First-principles data

r2SCAN gives GaRu4Zr2Sc (space group R-3m, rhombohedral) a NN Zr–Ru separation of 2.65 Å, a NN Ru–Ga separation of 2.69 Å and a NN Sc–Ru separation of 2.73 Å.

r2SCAN predicts that CaCu2Zn2 (space group I4/mmm) has a reflectivity (450 nm) of 74 %, a reflectivity (550 nm) of 83 %, a reflectivity (633 nm) of 84 % and a reflectivity (650 nm) of 84 %.